When Si: silicon with 1 As, 2 N and 1 H added, in charge state +1, structure a3607f is calculated with PBEsol, the total energy change from the initial state is -0.24 eV.